Simulation summary

At the r²SCAN level, In<sub>2</sub>CdSiO<sub>6</sub> (Cmc2<sub>1</sub>) shows an elastic shear modulus of 56.5 GPa and an elastic modulus (E) of 150 GPa.

According to r2SCAN+rVV10, InNaTe<sub>2</sub> (I-42d) has an elastic shear modulus of 5 GPa and an elastic modulus (E) of 14 GPa.